DFT results

- tetragonal WO3 [P4/ncc], +2% biaxial strain in the (001) plane: r²SCAN (remark: doubtful: the cell's symmetry or starting geometry may have kept it from a lower structure) max. Γ phonon freq. (computed cell) 1079 cm⁻¹, average of the two in-plane principal stresses (tension taken as positive) 2.172 GPa
- monoclinic indium antimonate (InSbO4) [#14]: r²SCAN+D3(BJ) max. Γ phonon freq. (computed cell) 779.8 cm⁻¹
- monoclinic antimony(III) oxyfluoride (SbOF) [#4]: rVV10 max. Γ phonon freq. (computed cell) 615.5 cm⁻¹
- monoclinic magnesium zinc oxide MgZnO2 [#8]: PBEsol max. Γ phonon freq. (computed cell) 546.2 cm⁻¹
- Ga2STe2 [Cc]: PBEsol max. Γ phonon freq. (computed cell) 362.1 cm⁻¹, orientationally averaged effective hole mass (harmonic average) 0.343 m₀
- MgAu2S4 [I41/a]: r²SCAN max. Γ phonon freq. (computed cell) 377.0 cm⁻¹
- cubic magnesium zinc telluride MgZn3Te4 [#215]: PBEsol max. Γ phonon freq. (computed cell) 266.2 cm⁻¹, excess enthalpy over a mechanical mixture of F-43m ZnTe and F-43m MgTe 16.00 meV per atom
- Ba2ZnAsP [Ima2]: HSE06 max. Γ phonon freq. (computed cell) 244.8 cm⁻¹, excess enthalpy over a mechanical mixture of Ibam Ba2ZnAs2 and Ibam Ba2ZnP2 3.239 meV per atom